| Crystal | Symmetry | Functional | Remark | ΔHf [eV/atom] | lab value |
|---|---|---|---|---|---|
| KCuC2 | P4/mmm | DFT (PBEsol) | - | 0.37 | - |
| Li1 O6 Ti1 Zr2 | I4/m | DFT (LDA) | doubtful: it includes the strain energy of another functional's geometry | -3.15 | - |
| Au3 Co3 Mn2 | Pmmm | DFT (LDA) | doubtful: it includes the strain energy of another functional's geometry | 0.22 | - |
| In1 Pd3 Sn2 | P63/mmc | BLYP | doubtful: it includes the strain energy of another functional's geometry | -0.24 | - |
| Ga5C3N | P63mc | PET-MAD-S 1.6+D3(BJ) (machine-learned potential) | - | 0.18 | - |
| Au1 Hf5 | C2/m | DFT (r2SCAN) | - | -0.13 | - |
| Co1 Rh4 Zr5 | P4/mmm | rMS-RPBEl | doubtful: it includes the strain energy of another functional's geometry | -0.67 | - |
| Bi3 Br1 O4 | P4/mmm | DFT (PBEsol) | - | -1.31 | - |
| Cl4 Cs2 I2 Ta1 | I4/mmm | DFT (LDA) | - | -1.69 | - |
| Ag1 In1 Sn1 | R3m | DFT (r2SCAN) | - | 0.13 | - |
| B2 Mn2 Si1 | Cmmm | PET-OMat-S (machine-learned potential) | - | -0.39 | - |
| C1 Ga2 Ti6 | P4/mmm | RPA@r²SCAN | - | -0.49 | - |
| C9 Si2 Sn1 | P-4m2 | DFT (PBEsol) | - | 0.71 | - |
| HfTi4S10 | P-3m1 | rev-vdW-DF2 | - | -1.51 | - |
| Co1 Ir1 Sc4 | P4/mmm | MACE-MPA-0 (machine-learned potential) | - | -0.46 | - |
| Nb2 Ni7 | C2/m | OFR2 | doubtful: it includes the strain energy of another functional's geometry | -0.28 | - |
| Fr9SbAs2 | Immm | DFT (r2SCAN) | - | -0.35 | - |
| Cd1 O4 Sn1 Zn2 | P2/m | MS-B86bl | doubtful: it includes the strain energy of another functional's geometry | -0.87 | - |
| C3 Ta3 W2 Zr1 | P3m1 | MACE-MPA-0 (machine-learned potential) | - | -0.45 | - |
| Tl2TeCl4Br2 | I4/mmm | DFT (PBEsol) | - | -0.80 | - |
| Al1 Cr1 N2 Ti4 | P-6m2 | MACE-MPA-0 (machine-learned potential) | - | -0.99 | - |
| Br1 Cd1 Cl2 Rb1 | P4/mmm | DFT (PBEsol) | - | -1.42 | - |
| Ta4ReWMnV | Pmm2 | DFT (r2SCAN) | - | -0.18 | - |
| In2 O5 Sr3 Te1 | P4/mmm | DFT (r2SCAN) | - | -2.30 | - |
| In3 Ni4 Pd3 | P2/m | DFT (r2SCAN) | - | -0.10 | - |
| Hg1 Mg1 Se2 | I-42d | TM | - | -0.68 | - |
| Cd1 Pb2 S4 Sn1 | Imm2 | DFT (PBEsol) | - | -0.49 | - |
| sulfur dioxide | P42/mnm | RPA@r²SCAN | - | 0.22 | - |
| rutile-type iridium oxide | - | WC | doubtful: it includes the strain energy of another functional's geometry | -0.88 | formation enthalpy -242.7 kJ/mol (298.15 K) |
| zinc metastannate | I4/mcm | DFT (PBEsol) | - | -1.26 | - |
| O8 Pt3 | R-3 | vdW-DF2 | doubtful: it includes the strain energy of another functional's geometry | -0.37 | - |
| Co3 Pb1 | Cmcm | DFT (PBEsol) | - | 0.40 | - |